Computed values

formula & system & method & remark & result \\
\hline
aqueous conversion of [Mg(C5H7O2)(H2O)4]⁺ (octahedral, singlet, ligand bound by 2 carbonyl O) to [Mg(C5H7O2)(H2O)3]⁺ (trigonal bipyramidal, singlet, ligand bound by 2 carbonyl O) & balanced by liquid water; ligand, in any protonation state: acetylacetonate & LC-ωPBE-D3(BJ)/SMD//B3LYP-D4 with no outer waters & not checked against measurements & change in standard Gibbs free energy at 25 °C 8.5 kJ/mol \\
Ir(111) (clean surface) & surface Ir atom (bonded to H and 9 Ir; 0.1 Å above the adsorbate-free surface's top heavy atom) beside intact adsorbed SiH(NMe2)3, adsorbed at an areal density of 0.98/nm² & RPBE ΔSCF on r²SCAN+rVV10 geometries & its lab check passed, but had no case like this; at best metastable, as a reacted form is lower & binding energy Eb of the iridium 4f7/2 level with respect to the Fermi energy after calibration to one experimental line 60.57 eV; ΔEB(Ir 4f7/2) relative to the substrate line -0.24 eV \\